Hf(AsO4)Cl (P-1)
functional: DFT-r2SCAN
formation energy: -2.25 eV per atom

K2HgIBr3 (P21)
functional: r²SCAN+rVV10
formation energy: -1.30 eV per atom